Computed values

[r²SCAN] MgAg2GeTe4 (I-42m), neutral Mg-on-Ag antisite, 32-atom cell, from the pure elements: defect formation energy = -1.2 eV
[r2SCAN-L] L12 Ni3Pt: density of states within about 0.4 eV of the Fermi level = 1.339 states/eV per atom, spin polarisation near the Fermi level = -60.63 %, largest spin moment on one atom = 0.749 μB
[MS2] Cr3Ir (Pm-3n), Sn substituting for Ir, 25% Sn: density of states within about 0.4 eV of the Fermi level = 1.131 states/eV per atom
[r²SCAN] Bi3AsSe2 (C2/c, no. 15), neutral V(Se) center (site 2 of 2), simulation box of 36 atoms (remark: doubtful: the cells may differ in a second way, such as a distortion that only some of them made, so their differences needn't come from the stated change): mean outward shift of the defect site's first shell of neighbours = -0.453 Å, largest shift of a host atom = 1.441 Å
[LDA] Al5Ni (P4/mmm, no. 123): density of states within about 0.2 eV of the Fermi level = 0.392 states/eV per atom
[r²SCAN] Pb3Mg2S3Se2 (R-3m, no. 166): energy of formation = -1.0 eV per atom
[GGA-PBEsol] C15 V2Ta, Na(Ta) center, 1/8 substitution (remark: doubtful): density of states within about 0.4 eV of the Fermi level = 1.182 states/eV per atom
[MS-B86bl] U4B3C5 (Pmm2, no. 25) (remark: doubtful: it includes the strain energy of another functional's geometry): energy of formation = -0.3 eV per atom
[GGA-PBEsol] ZrFe2O5 (Cmcm, no. 63), neutral Zr(Fe) center, 48-atom supercell, elemental reference states: defect formation energy = -6.3 eV
[r²SCAN] Mg3CdIr4Rh4Al4 (P-43m): energy of mixing from MgIrRhAl and CdIrRhAl in the F-43m structure = 1.810 meV/atom
[vdW-DF-C09] InLiSi2O6 clinopyroxene, (001) slab, 10.1 Å thick layer (remark: doubtful: it includes the strain energy of another functional's geometry): surface energy = 1.6 J/m²
[r2SCAN0] Ba3W2O9 (R-3c), Gd substituting for Ba, 1 in 6: computed widest gap near the Fermi level = 3.867 eV, computed gap between filled and empty levels = 2.043 eV, net spin moment of the cell = 6 μB, largest spin moment on one atom = 6.971 μB